Crystal & Symmetry & Case & Functional & Remark & Surface energy [J/m2] \\
\hline
Lu4Ge3 & I-43d & (100) surface & r2SCAN meta-GGA & - & 1.38 \\
ZnIn2Te4 & I-4 & (110) surface & r2SCAN meta-GGA & may be polar & 0.42 \\
barium silver tin sulfide (BaAg$_{2}$SnS$_{4}$) & I222 & (100) facet & r2SCAN+rVV10 & - & 0.44 \\
Mg$_{2}$SnSiP$_{4}$ (010) surface & Pc & - & r2SCAN+rVV10 & - & 0.87 \\
SrBeGeO4 & Cc & (111) surface & r2SCAN meta-GGA & - & 1.29 \\
Ag2CuSeBr2 & Imm2 & (010) surface & r2SCAN meta-GGA & - & 0.12 \\
Li$_{2}$PbTeO$_{6}$ (100) surface & Pnn2 & - & r2SCAN+rVV10 & - & 1.11 \\
LaCdB$_{5}$O$_{10}$ (10$\bar{2}$) surface & P2$_{1}$/c & - & r2SCAN meta-GGA & - & 0.86 \\
Y2Ni2O7 & Fd-3m & (110) surface, no spin & r2SCAN meta-GGA & - & 2.03 \\
PtCu2Ag5 & P4/mmm & (113) surface & r2SCAN meta-GGA & - & 1.18 \\
W3Mo & Fm-3m & (111) surface & r2SCAN meta-GGA & - & 3.63 \\
WPt$_{3}$ intermetallic & Cm & (001) facet & r2SCAN meta-GGA & - & 2.46 \\
Y$_{2}$SbO$_{2}$ (105) surface & I4/mmm & - & r2SCAN meta-GGA & - & 0.94 \\
lithium zinc titanium oxide (LiZn$_{5}$Ti$_{12}$O$_{30}$) & Cm & (20$\bar{3}$) facet & r2SCAN meta-GGA & may be polar & 0.91 \\
CdF$_{2}$·2H$_{2}$O (100) surface & C222$_{1}$ & - & r2SCAN+rVV10 & - & 0.48 \\
IrPtCu$_{2}$Be$_{4}$ intermetallic & I4/mmm & (001) facet & r2SCAN meta-GGA & - & 2.10 \\